HSE06 predicts that the Cu interstitial neighboring a S dopant on an O site in m-hafnium dioxide (charge 0, spin 1/2, on the O site with 3 Hf at a mean 2.08 Å, about C1 symmetry, nucleus: Hf with 7 O at 2.03 to 2.29 Å, 4.4 Å from the atom with the most spin) (remark: hardly checked against measurements for such a metal; this charge is never the stable one; the orbital term is left out, and may be large; the isotropic part lacks core polarization) has a principal component of A(¹⁷⁷Hf) with the smallest absolute value of 40.3 MHz, a principal component of A(¹⁷⁷Hf) with the second-largest magnitude of 40.9 MHz and a largest-magnitude principal value of the ¹⁷⁷Hf hyperfine tensor of 44.2 MHz.